formula & symmetry & case & method & a [Å] & unit cell dimension b [Å] & calculated density [g/cc] & average nearest-neighbor distance [Å] & d$_{min}$(Se–first shell) [Å] & largest Se–ligand distance in the first coordination shell [Å] \\
\hline
ordered InSe$_{0.5}$S$_{0.5}$ & Cm & uniaxially strained by -1% along [010] & r²SCAN+D3(BJ) & 11.61 & 3.984 & 5.568 & 2.591 & 2.669 & 2.669 \\